Crystal, System, Functional, Remark, "Et − Ev (0/-1), a-InGaZn₄O₇ [eV]"
N_O defect near the interface between amorphous HfO₂ and the amorphous InGaZn₄O₇ beneath it, "at a depth of 2.9 Å in amorphous InGaZn₄O₇ from interface 2, with 1 Ga and 3 Zn nearest neighbors", r²SCAN, one site in one model; a metastable level in HSE06; the glass itself may hold the carrier; the same calculation in HSE06 missed its lab check, 1.01